Calculated properties

formula & symmetry & case & theory & result \\
\hline
antifluorite dimagnesium carbide & - & interstitial Si atom (Si$_{i}$) & the study of a defect (r²SCAN, against HSE06's band edges) & defect formation energy (DFE) with E$_{F}$ at the center of the band gap, under defect-favoring growth conditions 4.09 eV; ΔE$_{f}$ of the interstitial (E$_{F}$ at mid-gap, μ of the pure element) 3.48 eV \\
cubic Ni$_{3}$Al$_{15}$Ge$_{4}$ (310) surface & #229 & spin polarization neglected & DFT-r2SCAN & surface energy γ 1.32 J/m2 \\
δ-strontium metasilicate & - & - & G0W0@r²SCAN (with r²SCAN's spin-orbit coupling added) & calculated minimum direct band gap (G0W0+SOC) 7.63 eV; calculated G0W0+SOC direct–fundamental gap difference 0.00 eV \\
monoclinic Sc$_{5}$GeTe$_{4}$ (31$\bar{2}$) surface & #12 & - & DFT-r2SCAN & surface energy γ 0.48 J/m2 \\
tetragonal ordered InSb$_{0.5}$As$_{0.5}$ (101) surface & #122 & - & r²SCAN+rVV10 & surface energy γ 0.75 J/m2 \\
cubic Fe$_{3}$Co$_{4}$Al & #229 & - & DFT-r2SCAN & D$_{calc}$ 7.83 g/cm³; formation energy with respect to competing phases 14 meV/atom; cohesive energy (E$_{coh}$) 4.85 eV atom⁻¹; DOS(E$_{F}$) 0.20 per eV per atom \\
tetragonal ordered Mg$_{0.25}$Cd$_{0.25}$Zn$_{0.5}$Te & #82 & - & DFT-r2SCAN & E$_{f}$ -0.68 eV atom⁻¹ \\
tetragonal Ni$_{2}$AuAl (102) surface & #123 & spin polarization neglected & DFT-r2SCAN & work function Φ 4.97 eV \\